{"compound": "Na3TmHg2Pb2", "space_group": "P4/mmm, tetragonal", "method": "GGA-PBEsol", "formation energy [eV/atom]": -0.25}
{"compound": "sodium antimonite (NaSbO2)", "space_group": "C2/c, monoclinic", "method": "HSE06", "formation energy [eV/atom]": -1.48}
{"compound": "Na2TlIrF6", "space_group": "R3, rhombohedral", "method": "r2SCANh", "formation energy [eV/atom]": -2.28}
{"compound": "ZrSCl", "space_group": "Cmcm", "method": "r2SCAN+rVV10", "formation energy [eV/atom]": -1.98}